Computed values

When RhCu47Sn16 (space group Cm) is calculated with r2SCAN meta-GGA, the formation energy from the elements is 0.02 eV per atom.